Computed values

BaCuAgO2 [C2/c]
functional: hybrid DFT (HSE06)
remark: doubtful: it includes the strain energy of another functional's geometry
ΔE_mix vs. I41/amd BaCu2O2 and I41/amd BaAg2O2: -8.664 meV/atom